Simulation summary

At the LDA level, Fe₅Co₃B₄ [Cm, No. 8] ((010) biaxial strain, ε = -2.4%) shows a spin polarization near EF of -12.85 %, a highest spin magnetic moment among all atomic sites of 1.543 μ_B, an energy difference ΔE with respect to the unstrained lattice of 16.26 meV per atom and a direction-averaged in-plane stress σip (positive for tension) of -13.26 GPa.

According to PBE, Fe₃Sb [Pm3̄m, No. 221] has a spin polarization near EF of -40.79 %, a highest spin magnetic moment among all atomic sites of 2.657 μ_B, a polycrystalline shear modulus in the Voigt-Reuss-Hill approximation of 52.64 GPa, an isotropic Young's modulus in the Voigt–Reuss–Hill (VRH) scheme of 137.7 GPa, a C11 of 158.8 GPa and a C12 of 99.73 GPa.

At the PBE level, MgCuGe2O4 [Pm] shows a spin polarization near EF of -15.40 %.

At the revPBE level, HfNbV₂O₈ [P2/m, No. 10] shows a spin polarization near EF of 92.28 % and a highest spin magnetic moment among all atomic sites of 1.328 μ_B.

At the LDA level, Fe5Co3Pd2 [P4/mmm] shows a spin polarization near EF of -49.32 % and a highest spin magnetic moment among all atomic sites of 2.650 μ_B.

According to PBEsol, Cu₂CdSnO₄ [P3̄m1, No. 164] ((0001) biaxial strain, ε = -0.75%) has a spin polarization near EF of -34.29 %, a highest spin magnetic moment among all atomic sites of 0.175 μ_B, an energy difference ΔE with respect to the unstrained lattice of 0.763 meV per atom and a direction-averaged in-plane stress σip (positive for tension) of -0.909 GPa.

At the PBE level, Fe₂RuPd₂Ni₃ [Pmm2, No. 25] shows a spin polarization near EF of -11.45 % and a highest spin magnetic moment among all atomic sites of 3.050 μ_B.

According to PBE, Ruddlesden-Popper La₂CoO₄ [I4/mmm, No. 139] (ε = +2% along [100], all other strain components zero) (remark: doubtful) has a spin polarization near EF of -70.48 %.